First-principles data

* Hf-Zr-Cu-Zn compound HfZrCuZn (space group F-43m): r2SCAN ε_2 at 3 eV excluding the intraband (Drude) term 13, ε_2 at 5 eV excluding the intraband (Drude) term 9.1
* V-Co-Ir compound V4CoIr5 (space group P4/mmm): r2SCAN ε_2 at 3 eV excluding the intraband (Drude) term 27, ε_2 at 5 eV excluding the intraband (Drude) term 10
* CeYS2F2 (space group P4mm): r2SCAN ε_2 at 3 eV excluding the intraband (Drude) term 1.1, ε_2 at 5 eV excluding the intraband (Drude) term 4.9
* hafnium telluride (Hf2Te3) (space group C2/m): r2SCAN+rVV10 ε_2 at 0.5 eV excluding the intraband (Drude) term 47, ε_2 at 0.75 eV excluding the intraband (Drude) term 31, ε_2 at 1 eV excluding the intraband (Drude) term 19, ε_2 at 1.25 eV excluding the intraband (Drude) term 13, ε_2 at 1.5 eV excluding the intraband (Drude) term 10, ε_2 at 2 eV excluding the intraband (Drude) term 11
* Ca-Ga-Sn compound Ca3Ga2Sn2 (space group C2/m): r2SCAN ε_2 at 3 eV excluding the intraband (Drude) term 13, ε_2 at 5 eV excluding the intraband (Drude) term 7.2
* Y-Cu-Sn compound YCu2Sn2 (space group P4/nmm): r2SCAN ε_2 at 0.5 eV excluding the intraband (Drude) term 49, ε_2 at 0.75 eV excluding the intraband (Drude) term 25, ε_2 at 1 eV excluding the intraband (Drude) term 17, ε_2 at 1.25 eV excluding the intraband (Drude) term 20, ε_2 at 1.5 eV excluding the intraband (Drude) term 20, ε_2 at 2 eV excluding the intraband (Drude) term 23
* Ba3CaAg4 (space group P4/mmm): r2SCAN ε_2 at 3 eV excluding the intraband (Drude) term 8.5, ε_2 at 5 eV excluding the intraband (Drude) term 3.9
* nickel aluminum silicide (Ni4Al3Si) (space group P4/mmm): r2SCAN ε_2 at 0.5 eV excluding the intraband (Drude) term 35, ε_2 at 0.75 eV excluding the intraband (Drude) term 12, ε_2 at 1 eV excluding the intraband (Drude) term 6.4, ε_2 at 1.25 eV excluding the intraband (Drude) term 4.8, ε_2 at 1.5 eV excluding the intraband (Drude) term 5.9, ε_2 at 2 eV excluding the intraband (Drude) term 9.9
* La-Pt-Au-In compound La3Pt2AuIn3 (space group P-62m): r2SCAN ε_2 at 3 eV excluding the intraband (Drude) term 12, ε_2 at 5 eV excluding the intraband (Drude) term 6.8
* Sr-Pt-Bi compound SrPt2Bi2 (space group P4/nmm): r2SCAN+rVV10 ε_2 at 0.5 eV excluding the intraband (Drude) term 73, ε_2 at 0.75 eV excluding the intraband (Drude) term 37, ε_2 at 1 eV excluding the intraband (Drude) term 22, ε_2 at 1.25 eV excluding the intraband (Drude) term 21, ε_2 at 1.5 eV excluding the intraband (Drude) term 18, ε_2 at 2 eV excluding the intraband (Drude) term 17
* Sr-Cu-Zn compound SrCu2Zn4 (space group I4/mmm): r2SCAN ε_2 at 3 eV excluding the intraband (Drude) term 16, ε_2 at 5 eV excluding the intraband (Drude) term 4.7
* Li-Sr-Cd compound Li8SrCd4 (space group I4/mmm): r2SCAN ε_2 at 0.5 eV excluding the intraband (Drude) term 48, ε_2 at 0.75 eV excluding the intraband (Drude) term 27, ε_2 at 1 eV excluding the intraband (Drude) term 19, ε_2 at 1.25 eV excluding the intraband (Drude) term 19, ε_2 at 1.5 eV excluding the intraband (Drude) term 14, ε_2 at 2 eV excluding the intraband (Drude) term 6.0